We ran scattering in proportion to the density of states in r²SCAN with spin-orbit coupling on tetragonal NdZnSbO (space group P4/nmm, no. 129) (temperature: 600, doping: 20) and found that its Seebeck coefficient at 600 K and an electron concentration of 10²⁰ cm⁻³ with a scattering rate proportional to the density of states is -43 μV/K and its Seebeck coefficient at 600 K and a hole concentration of 10²⁰ cm⁻³ (scattering rate proportional to the DOS) is 91 μV/K.